rocksalt magnesium oxide, magnesium-site sodium next to magnesium-site gallium, charge -1, spin 1/2, about C2v symmetry, nucleus: Mg with 6 O at 2.07 to 2.14 Å, 4.15 Å from the atom with the most spin, mean of 2 alike; DD-PBE0 on HSE06 geometries (remark: this charge is never the stable one; the isotropic part lacks core polarization); ²⁵Mg isotropic hyperfine coupling constant: -6.17 MHz; ²⁵Mg axial hyperfine parameter b (A∥ = a + 2b): -0.32 MHz